First-principles data

In₄N₂PSb [Cm], ε_biax = -1% in the (001) plane by r2SCAN+SOC → density of states within about 0.2 eV of the Fermi level 0.139 states/eV per atom
Zr3TaAl2C2 [P3m1], +1.5% uniaxial strain along [0001], other dimensions held by DFT-PBE → density of states within about 0.2 eV of the Fermi level 0.360 states/eV per atom, energy relative to the unstrained cell 2.566 meV/atom, uniaxial stress, positive in tension 3.414 GPa
Ni₃Cu [P6̄m2] by DFT-r2SCAN → density of states within about 0.2 eV of the Fermi level 1.080 states/eV per atom, mean Fermi velocity 2.687 10⁵ m/s, spin polarisation near the Fermi level -71.31 %, largest spin moment on one atom 0.744 μB
MnCoS₂ [R3̄m], uniaxial [0001] strain of +2% by DFT (LDA) → density of states within about 0.2 eV of the Fermi level 0.797 states/eV per atom, mean Fermi velocity 2.831 10⁵ m/s, spin polarisation near the Fermi level -47.03 %, largest spin moment on one atom 3.671 μB